Calculations on a neutral Pd vacancy in MoPd2 (space group Immm) with r2SCAN with the RPA's correction yield a RPA-corrected E_f(V_Pd) of 2.57 eV.